First-principles data

the reactant complex of the gas-phase protolysis Ni(tmeda)Cl2 + H2O2 → Ni(tmeda)(OOH)Cl + HCl, triplet; tmeda: tetramethylethylenediamine by ωB97X-D3(BJ) -> r_H–Cl (bond formed during the reaction) 2.13 angstrom, Mayer bond index of the H-Cl bond that the reaction creates 0.12
AlCl₃* on Al₃Ta(110) (Al-terminated) with 8.6 F per nm² pre-adsorbed, periodic surface cell of 1.4 square nanometres by r2SCAN+rVV10//rev-vdW-DF2 (remark: the same calculation in rev-vdW-DF2 missed its lab check on clean surfaces; the surface itself rearranges; it binds differently on the clean surface) -> change in adsorbate binding energy from the clean surface (positive = weakened, negative = strengthened) 1.01 eV
decomposition of SiH₃CH₃* to SiH₂CH₃* + H* over silicon-terminated tetragonal WSi₂(112) with preadsorbed bromine (6.4 atoms/nm²), periodic surface cell of 1.24 square nanometres by harmonic transition-state theory on RPBE//rev-vdW-DF2 (remark: the surface itself rearranges; the layer has a lower arrangement that the search missed; the reactant is unbound in this method, so this means little) -> base-10 logarithm of the forward reaction rate constant in s⁻¹ at 200 °C -7.5, base-10 logarithm of the forward reaction rate constant in s⁻¹ at 300 °C -4.5, base-10 logarithm of the forward reaction rate constant in s⁻¹ at 400 °C -2.4
monoclinic ZrO₂, F replacing O paired with Y replacing Zr, charge -1, spin 1/2, on the O site with 3 Zr at a mean 2.09 Å, about C1 symmetry, nucleus: Zr with 6 O at 2.09 to 2.30 Å and 1 F at 2.18 Å, with the most spin by PBEsol on HSE06 geometries (remark: hardly checked against measurements for such a metal; the orbital term is left out, and may be large; the isotropic part lacks core polarization) -> ⁹¹Zr anisotropic hyperfine coupling constant b (A∥ = a + 2b) -8.74 MHz
interstitial H near the interface of SiO2 on 4H-SiC(11-20), 2.2 Å into the amorphous SiO2 from interface 1, bonded to 1 O at charge +1, bonded to 1 O at charge -1, Fermi level at the VBM of 4H-SiC, against H2 molecules by r²SCAN (remark: one site in one model; the H stays a proton, with its electrons on the stack's own atoms; its depth differs with its charge; not checked against measurements) -> ΔH_f (q = -1) 1.14 eV
NiCp2 adsorbed on Ru(0001), with a quarter layer of O in hcp hollows (2×2), molecularly adsorbed at 0.99 per nm² by vdW-DF2 (remark: partly dissociated, with a bond stretched by over 18%) -> shortest Ni_ads–Ru_surf bond distance 2.51 angstrom
V₂AlC (P6₃/mmc), Pd diffusion via vacancies, replacing aluminum, with an aluminum-site vacancy as its partner by RPBE on r2SCAN geometries (remark: not checked against measurements) -> E_b(solute–vacancy), with E_b > 0 for attraction -0.10 eV
Sc adatom on a free-standing GaSe monolayer containing a single top-layer Se vacancy by RPBE on r2SCAN+rVV10 geometries (remark: the same calculation in r2SCAN+rVV10 missed its lab check; may not be converged) -> relative energy of the permeation transition state (reference: isolated atom) -1.98 eV, energy relative to an adatom on the pristine sheet at the transition state for passing through 0.03 eV
reaction HfHCp(NH)* → HfH(NH)* + (Cp)* on Hf/N-terminated HfN(100) by optB88-vdW//rev-vdW-DF2 (remark: the same calculation in rev-vdW-DF2 missed its lab check; the saddle has no imaginary mode on a rigid slab; a much lower path may exist; DFT didn't follow the whole path) -> forward activation barrier from the adsorbed reactant 1.54 eV
HF-induced Ge-Ge bond breaking in GeH₂(GeH₃)-GeH₃ (a germanium cluster model) in water, with 2 extra water molecules treated explicitly, 1 mol L⁻¹ etchant, direct pathway involving no adduct by r2SCAN-D4/SMD//B3LYP-D4 (remark: this method missed its lab check) -> Gibbs free energy of the reactant complex relative to the separated reactants at 25 °C 25.4 kJ/mol, ΔG(separated reactants → TS, 25 °C) for concerted Ge–F formation, Ge–Ge cleavage and 3 H transfers 164.3 kJ/mol, product-complex free energy at 25 °C, referenced to the free reactants 37.2 kJ/mol
hexagonal GaN, Fe replacing Ga paired with a missing N atom, ground-state structure at each charge state q by r²SCAN (remark: not checked against measurements) -> relaxation volume of the defect with charge 0 -3.2 Å3, slope of the defect formation energy versus biaxial strain in the (001) plane (tensile positive) for charge state 0 24 meV/%, formation energy change per unit tensile strain under [100] uniaxial stress, defect charge 0 8 meV/%
a Se vacancy near the interface of amorphous Al2O3 on monolayer WSe2, 1.5 Å into the monolayer WSe2 from interface 2, at a site bonded to 3 W by HISS (remark: one site in one model; not converged with the cell's size; the same calculation in HSE06 missed its lab check) -> effective correlation energy U_eff at charge state -1 0.71 eV
zinc-blende AlAs (F-43m), Si on Al's site next to interstitial H, charge 0, atom: As with 3 Al at 2.46 Å and 1 Si at 2.84 Å, 2.8 Å from the defect by PBEsol ΔSCF on r2SCAN geometries (remark: such values missed their lab check; one k-point can split like atoms by about 0.3 eV) -> As 3d core-level binding energy shift from the defect-free crystal -0.34 eV
zinc-blende BN, C replacing B paired with Si replacing B, charge +1, spin 1/2, about Cs symmetry, nucleus: N with 2 B at 1.49 Å and 1 Si at 1.63 Å, 2.07 Å from the atom with the most spin by DD-PBE0 on HSE06 geometries (remark: this charge is never the stable one) -> a_iso(¹⁴N) 67.5 MHz, ¹⁴N anisotropic hyperfine constant b (A∥ = a + 2b) 7.70 MHz, ¹⁴N nuclear quadrupole coupling constant -1.49 MHz, integrated spin magnetization in the atom's Voronoi volume 0.144 electrons
TiN(111) with a full NH adlayer extending the nitrogen sublattice, surface Ti atom (bonded to 3 N, and to O of the adsorbate; 0.7 Å above the adsorbate-free surface's top heavy atom) beside intact adsorbed OH, adsorption density 1.08 nm⁻² by PBEsol ΔSCF on r2SCAN+rVV10 geometries (remark: its lab check passed, but had no case like this; an idealized termination; a bond of the surface opens) -> Ti 2p3/2 CLS relative to the substrate component 0.86 eV
bare NiAl(110), ordered monolayer of the alcohol C8H18O (R-OH → RO* + ½ H2, R = octyl), 3.46 molecules per nm², 2 per cell by optB88-vdW on rev-vdW-DF2 geometries (remark: not checked against measurements) -> SAM formation energy per molecule vs the unfunctionalized surface and gas-phase precursor (negative if exothermic) -1.81 eV